Computed values

When the scandium cobalt arsenide Sc2CoAs [Amm2, No. 38] (under biaxial strain of -2.4% in the (010) plane) is calculated with DFT (r2SCAN), the calculated energy gap is 0.00 eV. We ran HSE12s on TaNi4Al5 intermetallic [P4/mmm, No. 123] and found that its calculated energy gap is 0.00 eV. When CTe2 (carbon ditelluride) [P-3m1, No. 164] is calculated with HSEsol, the calculated energy gap is 0.00 eV. We ran WC on Ti4RuPd intermetallic [P4/mmm, No. 123] and found that its calculated energy gap is 0.00 eV.